Calculated properties

DD-RSH-CAM gives Sc substituting for Al (ScAl) in CuAu-ordered Ga0.5Al0.5As [#115] (ordered alloy) a single stable charge state of the dopant of 0.00 e.
DD-RSH-CAM gives interstitial Na in wurtzite BeO [P63mc] (remark: the carriers may be the host's own; a lower state may be missing; a further charge may be stable; this method missed its lab check) a single stable charge state of the dopant of 1 e.
DD-RSH-CAM gives Ti substituting for Ge (TiGe) in ordered Ge0.25Si0.75 [#115] (ordered alloy) (remark: this method missed its lab check) a single stable charge state of the dopant of 0.00 e.
DD-RSH-CAM gives O in an interstitial position (O_i) in cubic diamond (carbon) (remark: a further charge may be stable; a lower state may be missing; this method missed its lab check) a single stable charge state of the dopant of 0.00 e.
r²SCAN+rVV10 with HSE06 band edges gives Cu substituting for Sn (CuSn) in α-stannous oxide (remark: a further charge may be stable; this method missed its lab check) a single stable charge state of the dopant of 0.00 e.
hybrid DFT (HSE06) gives Se substituting for S (SeS) in rhombohedral molybdenum disulphide (at the 3a Wyckoff position with 3 Mo nearest neighbours, average distance 2.40 Å) a single stable charge state of the dopant of 0.00 e.
DD-RSH-CAM predicts that As on Bi's site in rhombohedral Bi2Te3 [R-3m] (remark: this method missed its lab check) has a single stable charge state of the dopant of 0.00 e.
r²SCAN+rVV10 with HSE06 band edges predicts that interstitial O in zinc-blende InAs [F-43m] (remark: a further charge may be stable; a lower state may be missing; this method missed its lab check) has a single stable charge state of the dopant of 0.00 e.
hybrid DFT (HSE06) predicts that As substituting for Sb (AsSb) in indium(III) antimonide-I (remark: this method missed its lab check) has a single stable charge state of the dopant of 0.00 e.